Simulation summary

[r2SCAN on HSE06 geometries] monoclinic ZrO2 (P21/c), interstitial O, charge -1, spin 1/2, about C1 symmetry, nucleus: Zr with 8 O at 2.07 to 2.36 Å, 2.21 Å from the atom with the most spin (remark: this charge is never the stable one): quadrupolar coupling constant of ⁹¹Zr = 15.7 MHz, Voronoi spin population of the atom = -0.013 electrons